At the HSE06@PBE level, the (001) surface of rock-salt CaO (Fm-3m) (9.7 Å film) shows an ionization energy of 5.31 eV.
According to PBE+D3(BJ), a nanosheet of WSSe (#164) (3 layers) (remark: doubtful) has an ionization energy of 5.17 eV.
According to optB88-vdW, ordered In₀.₅Ga₀.₅P₀.₅Sb₀.₅(11-20) (#160) (8.4 Å film) has an ionization energy of 4.82 eV.
At the revPBE+D3(BJ) level, a nanosheet of GeAsSe (#52) (3 layers) shows an ionization energy of 5.43 eV.
At the rev-vdW-DF2 level, a sheet of MoO3-II (P21/m) (1 layer) shows an ionization energy of 8.68 eV. Measurements on MoO3 (Pnma) find an ionisation energy of 9.5 eV.
According to DFT (PBEsol), PbF₂(001) (#92) (6.0 Å film) has an ionization energy of 5.96 eV.
At the DFT (PBE) level, ZrO₂(100) (#29) (5.3 Å film) shows an ionization energy of 7.27 eV.
At the PBE0@PBE level, the (100) surface of InAlO3 (C2/m) (6.3 Å film) shows an ionization energy of 8.32 eV.
According to DFT (r2SCAN), ordered Cd₀.₈Hg₀.₂S(11-20) (#160) (4.1 Å film) has an ionization energy of 6.08 eV.
At the DFT (PBE) level, a nanosheet of BiSbSe₃ (#160) (2 layers) (remark: doubtful) shows an ionization energy of 5.41 eV.
According to DFT (r2SCAN), the (11-20) surface of InAlAsBi (R3m) (11.2 Å film) has an ionization energy of 4.78 eV.
At the DFT (PBE) level, ordered Ga₀.₅Al₀.₅Sb(010) (#26) (15.2 Å film) shows an ionization energy of 4.61 eV.
According to AM05, diamond cubic Sn(001) (11.6 Å film, hydrogen-capped) has an ionization energy of 4.67 eV.
At the PBE0@PBE level, the (100) surface of Si2CN4 (Aea2) (5.5 Å film) shows an ionization energy of 7.68 eV.
According to DFT (PBEsol), AgGaSSe(010) (#9) (4.1 Å film) has an ionization energy of 6.12 eV.
At the DFT (r2SCAN) level, the (100) surface of alpha-RbAlF4 (P4/mbm) (5.2 Å film) shows an ionization energy of 7.88 eV.
At the DFT (LDA) level, Al₂B₃P₅(010) (#8) (6.8 Å film) shows an ionization energy of 5.65 eV.
At the DFT (PBEsol) level, rock salt SrS(001) (#225) (14.8 Å film) shows an ionization energy of 4.55 eV.
According to r2SCAN+D3(BJ), a nanosheet of ordered InTe₀.₅Se₀.₅ (#160) (3 layers) (remark: doubtful) has an ionization energy of 4.99 eV.
According to HSE06@PBE, C(10-11) (#148) (7.1 Å film, hydrogen-capped) has an ionization energy of 4.85 eV.
At the rVV10 level, the (110) surface of chalcopyrite CuGaS2 (I-42d) (9.5 Å film) shows an ionization energy of 5.50 eV.
At the HSE06@PBE level, NaCl(110) (4.0 Å film) shows an ionization energy of 7.53 eV. As measured, NaCl (Fm-3m) has an ionisation energy of 8.54 eV (photoelectric threshold).
According to HSE03, a nanosheet of Bi₂S₃ (#166) (1 layer) has an ionization energy of 6.77 eV.
According to HSE06@PBE, the point defect Br_Cl (next to 1 Mg and 2 Zn) in a sheet of Mg₂ZnCl₆ (1 in 18) has an ionization energy of 8.76 eV.
At the BLYP level, a sheet of InGaSeTe (remark: doubtful) shows an ionization energy of 4.61 eV.
According to HSE06@PBE, a sheet of HfZrSe4 (C2/m) (2 layers) has an ionization energy of 5.88 eV.
According to revTPSS, a nanosheet of MoSeTe (#164) (1 layer) (remark: doubtful) has an ionization energy of 5.58 eV.
According to DFT (PBEsol), the (001) surface of karrooite (MgTi₂O₅) (5.1 Å film) has an ionization energy of 6.16 eV.
At the PBE0@PBE level, chalcopyrite AgGaSe₂(110) (#122) (8.4 Å film) shows an ionization energy of 6.76 eV.
According to r2SCANh, a sheet of CoC2N2S2 (C2/m) (3 layers) (remark: doubtful) has an ionization energy of 6.32 eV.
According to DFT (PBE), ordered Cd₀.₆Hg₀.₄S₀.₈Se₀.₂(11-20) (#160) (6.4 Å film) has an ionization energy of 5.72 eV.
At the DFT (PBEsol) level, the (110) surface of zinc-blende AlAs (F-43m) (10.0 Å film) shows an ionization energy of 5.35 eV. In experiments on AlAs (F-43m), the ionisation energy is 6 eV.